Cu2TeI6 (space group R-3, rhombohedral) by DFT (LDA) (remark: without LO-TO splitting) → highest optical phonon frequency at Γ 201 cm^-1
NaSrAt3 (space group P63/mmc, hexagonal), 3 GPa by DFT (r2SCAN) → cell length a 8.325 angstrom, c 7.348 angstrom, crystallographic density Dx 5.577 g/cm^3, mean nearest-neighbor separation 3.409 angstrom, average distance from the Sr site to its 8 nearest neighbors 3.333 angstrom
Mg3ZnO4 (space group P-6m2, hexagonal) by LAK → calculated lowest direct band-gap energy E_dir 3.453 eV
Sr3CdIn2 (space group P4/mmm) by rev-vdW-DF2 → electronic DOS in a window of about ±0.2 eV centered on the Fermi energy 0.636 states/eV per atom
Ru2ZrN (space group Cmmm, orthorhombic) by DFT (LDA) → electronic DOS in a window of about ±0.2 eV centered on the Fermi energy 0.675 states/eV per atom
PtAg3 (space group Pm-3m, cubic) by DFT (r2SCAN) → electronic DOS in a window of about ±0.4 eV centered on the Fermi energy 0.272 states/eV per atom
RbScC2S5O (space group P1) by mBEEF (remark: doubtful) → conduction-band effective mass 1.48 mₑ
Hf3ZrO8 (space group P-4m2), -0.75% biaxial strain in the (100) plane by DFT (r2SCAN) → calculated lowest direct band-gap energy E_dir 4.909 eV